First-principles data

r²SCAN+rVV10 gives CuN₃ [#141] (at 4 GPa) a volumetric strain of -8.577 %. r²SCAN predicts that SrAlB₂O₆ [#148] (at 6 GPa) has a volumetric strain of -5.371 %. GGA-PBEsol predicts that SrMnBi2 [I-4m2] (at 6 GPa) has a volumetric strain of -11.54 %. HSE predicts that scheelite-type YVO4 [I41/a] (at 3 GPa) has a volumetric strain of -1.865 %.